DFT results

Task: estimate the r2SCAN+rVV10 result for a free-standing Hf₀.₅Zr₀.₅O₂ slab (parent phase: tetragonal P42/nmc, orientation: (101), cation layers: 5) (indices in the a, b, c = 3.6, 3.6, 5.2 Å setting, Hf/Zr alternating plane by plane, after adsorption of 3 H₂O per side per 45 Å² cell) (remark: not checked against measurements; it may have no barrier to the lower form; sensitive to the arrangement of H; only metastable; the k-mesh can miss a band edge).
Answer: electron affinity χ at the face with the lower vacuum level 1.47 eV

Task: estimate the r2SCAN+rVV10 result for an isolated slab with 8 metal-atom layers built from bulk antipolar Pbca HfO₂ in the (201) orientation (indexing cell 10.0 Å × 5.2 Å × 5.0 Å, H₂O uptake of 3 per 74 Å² per side) (remark: not checked against measurements; sensitive to the arrangement of H; the k-mesh can miss a band edge).
Answer: electron affinity χ referenced to the bulk CBM on the side with the higher vacuum level 2.49 eV and depth of the bulk conduction band minimum below vacuum on the lower-vacuum-level side 2.12 eV

Task: estimate the one-shot HSE06 on r2SCAN+rVV10 orbitals and geometries result for a free-standing rutile (P42/mnm) TiO₂(001) slab with 10 cation layers (2 by 2 cell, each surface having taken up 8 HF for every 84 Å²) (remark: not checked against measurements; sensitive to the arrangement of H; one-shot gaps come out too wide in this compound; the k-mesh can miss a band edge).
Answer: electron affinity E_ea of the termination with the higher vacuum energy 4.44 eV, electron affinity χ at the face with the lower vacuum level 4.41 eV and calculated bandgap energy (counting any surface states) 4.01 eV